Within DFT (LDA), Mn-site Cu in MnCo$_{3}$Se$_{4}$ (space group P-43m) (sublattice concentration 1/4) is found to have a density of states within about 0.4 eV of the Fermi energy of 0.963 states/eV per atom.
Within HSE12, Y-site Sc in LaY$_{2}$In$_{9}$ (space group P4/mmm) (sublattice concentration 1/4) is found to have a density of states within about 0.4 eV of the Fermi energy of 0.352 states/eV per atom.
Within DFT-PBEsol, La$_{4}$ZrSc$_{3}$Bi$_{2}$Sb$_{2}$ (space group C2) is found to have a density of states within about 0.4 eV of the Fermi energy of 1.366 states/eV per atom and a highest phonon frequency at q = 0 for the cell used in the calculation of 227.0 1/cm.
Within DFT-r2SCAN, a neutral Ga monovacancy (10-fold site) in BaZn$_{2}$Ga$_{6}$ (space group P4/mmm) (36-atom simulation cell) is found to have a density of states within about 0.4 eV of the Fermi energy of 0.331 states/eV per atom.
Ba$_{6}$RhPd (space group C2/m) was studied in DFT-PBEsol, where its density of states within about 0.4 eV of the Fermi energy equals 0.749 states/eV per atom.
Si-site Sb (3-fold site) in La$_{2}$CuSi$_{2}$ (space group C2/m) (sublattice concentration 1/12) was studied in DFT-r2SCAN, where its density of states within about 0.4 eV of the Fermi energy equals 0.576 states/eV per atom.
Within DFT-PBEsol, a neutral Cu vacancy in Ti2Ir2CoCuAl2 (space group P-4m2) (32-atom cell) is found to have a density of states within about 0.4 eV of the Fermi energy of 0.590 states/eV per atom, a spin polarisation in the vicinity of the Fermi level of 19.70 %, a net spin magnetic moment per cell of 4.335 μB and a maximum atom-resolved spin moment of 0.999 μB.
Within DFT-PBEsol, Sr-site Ba (20-fold site) in Sr$_{3}$Pd$_{7}$In$_{2}$ (space group R-3m) (sublattice concentration 1/12) is found to have a density of states within about 0.4 eV of the Fermi energy of 0.430 states/eV per atom.
Within rVV10, P substituting for Te (site 1 of 2) in NbMo3Se6Te2 (space group P3m1) (1 in 8) is found to have a density of states within about 0.4 eV of the Fermi energy of 0.410 states/eV per atom.
Within DFT-PBEsol, a neutral Se monovacancy (next to 3 Cu and 1 Ti) in TiCu$_{6}$GeSe$_{8}$ (space group I-4m2) (32-atom simulation cell) is found to have a density of states within about 0.4 eV of the Fermi energy of 0.432 states/eV per atom.
Ta$_{5}$MoN$_{6}$ (space group P-6) was studied in BLYP, where its density of states within about 0.4 eV of the Fermi energy equals 0.312 states/eV per atom.
Sb substituting for As in InB2P2As (space group P3m1) (1 in 4) was studied in optB88-vdW, where its density of states within about 0.4 eV of the Fermi energy equals 0.145 states/eV per atom.
Within rev-vdW-DF2, La$_{4}$Bi$_{2}$AsN$_{2}$ (space group C2/m) is found to have a density of states within about 0.4 eV of the Fermi energy of 0.346 states/eV per atom.
Within DFT-HSE06, Nb-site Ti in anti-NiAs-type niobium(III) nitride (sublattice concentration 1/18) is found to have a density of states within about 0.4 eV of the Fermi energy of 0.186 states/eV per atom.
Within DFT-HSE06, Sc2CoSi2 (space group C2/m) is found to have a density of states within about 0.4 eV of the Fermi energy of 0.486 states/eV per atom.
Within WC, B2 PdAl is found to have a density of states within about 0.4 eV of the Fermi energy of 0.317 states/eV per atom.